Cu2ZnSnS4 in I-42m, #121 by r2SCAN + spin-orbit coupling (remark: The undoped crystal's own electrons and holes change the coefficient by 10 μV/K or more up to 10¹⁹ per cm³ at 600 K and up to 10²⁰ at 900 K, and the second set's often at heavier doping and lower temperature too. Those values, of which some even have their sign reversed, hang on the gap, and on giving electrons and holes the same relaxation time. r2SCAN usually makes a gap too narrow. HSE06 gives these bands a gap of 1.16 eV) => undoped Seebeck coefficient (a, 300 K) -378 μV/K, undoped Seebeck coefficient (a, 600 K) -172 μV/K, undoped Seebeck coefficient (a, 900 K) -115 μV/K, undoped Seebeck coefficient (c, 300 K) -412 μV/K, undoped Seebeck coefficient (c, 600 K) -183 μV/K, undoped Seebeck coefficient (c, 900 K) -112 μV/K
alpha-GeTe in R3m, #160 by r2SCAN + spin-orbit coupling (remark: The undoped crystal's own electrons and holes change the coefficient by 10 μV/K or more up to 10¹⁸ per cm³ at 600 K and up to 10¹⁹ at 900 K, and the second set's often at heavier doping and lower temperature too. Those values hang on the gap, and on giving electrons and holes the same relaxation time. r2SCAN usually makes a gap too narrow. HSE06 gives these bands a gap of 0.61 eV) => undoped Seebeck coefficient (a, 300 K) 249 μV/K, undoped Seebeck coefficient (a, 600 K) 117 μV/K, undoped Seebeck coefficient (a, 900 K) 44 μV/K, undoped Seebeck coefficient (c, 300 K) -398 μV/K, undoped Seebeck coefficient (c, 600 K) -192 μV/K, undoped Seebeck coefficient (c, 900 K) -132 μV/K
YbMgGa4 in P-6m2 by r2SCAN + spin-orbit coupling (remark: The undoped crystal's own electrons and holes change the coefficient by 10 μV/K or more up to 10²¹ per cm³ at 300 K, up to 10²¹ at 600 K and up to 10²¹ at 900 K, and the second set's often at heavier doping and lower temperature too. Those values, of which some even have their sign reversed, hang on the overlap, and on giving electrons and holes the same relaxation time. r2SCAN can close a real gap. HSE06 gives these bands no gap) => undoped Seebeck coefficient (300 K) -32 μV/K, undoped Seebeck coefficient (600 K) -54 μV/K, undoped Seebeck coefficient (900 K) -64 μV/K
BiP5 in P21/m, #11 by HSE06 + spin-orbit coupling => undoped Seebeck coefficient (third, 300 K) -6 μV/K, undoped Seebeck coefficient (third, 600 K) -41 μV/K, undoped Seebeck coefficient (third, 900 K) -62 μV/K